DFT results

## LiYPo<sub>2</sub> (R-3m)
r²SCANh results
theoretical bandgap: 1.6 eV

## C6H6O7 (P212121), at 2 GPa
GW (G0W0@r²SCAN) results
theoretical bandgap: 7.8 eV

## HfIn<sub>2</sub>F<sub>8</sub> (C2/m)
HSE06 results
theoretical bandgap: 4.6 eV

## UCuGa (P-62m)
GAM results
remark: doubtful: it relaxed to a cell whose proportions differ from the given one's by over 8%
theoretical bandgap: 0.0 eV

## Ta<sub>2</sub>Si (I4/mcm), +2.4% uniaxial strain along [110]
r²SCAN+SOC results
theoretical bandgap: 0.0 eV
measured: unstrained Ta2Si (I4/mcm): band gap 0 eV (metallic, no gap)

## VSeS (R-3m), on the lattice of TaSeS
r²SCAN+D3(BJ) results
theoretical bandgap: 0.0 eV

## LiSeAsS (Cm), -1% biaxial strain in the (100) plane
MN12-SX results
theoretical bandgap: 1.0 eV

## LuBiH<sub>2</sub>O<sub>2</sub>S<sub>2</sub> (Pm)
r²SCAN0 results
theoretical bandgap: 4.0 eV

## Cu<sub>3</sub>Fe<sub>2</sub>Co (Pm), at 2 GPa
PBEsol+DMFT results
theoretical bandgap: 0.0 eV

## Fe<sub>6</sub>In<sub>2</sub>SnPb<sub>3</sub> (Imm2), at 3 GPa
HSE06 results
remark: not the ground state
theoretical bandgap: 0.0 eV

## ZrI<sub>2</sub> (R3m)
r²SCAN+D3(BJ) results
theoretical bandgap: 0.7 eV
measured: ZrI2 (α (β-MoTe2 type), P21/m): band gap 0.1 eV (approximate, electrical)

## Cu<sub>3</sub>Se<sub>2</sub> (R32), at 8 GPa
r²SCAN+SOC results
theoretical bandgap: 0.0 eV

## monoclinic WO3 (P21/c), +1.5% biaxial strain in the (010) plane, other dimensions held
PBEsol results
theoretical bandgap: 1.3 eV
measured: unstrained WO3 (monoclinic, P21/c): band gap 2.8 eV

## Sr2CaPBi (P4/mmm), P = 6 GPa
HSEsol results
theoretical bandgap: 0.5 eV

## rocksalt ZnS
HSE06 results
theoretical bandgap: 0.7 eV
measured: ZnS (zincblende, F-43m): band gap 3.54 eV (300 K, direct)

## Ni<sub>3</sub>Sn<sub>4</sub> (C2/m)
BEEF-vdW results
theoretical bandgap: 0.0 eV
measured: band gap 0 eV (metallic, no gap)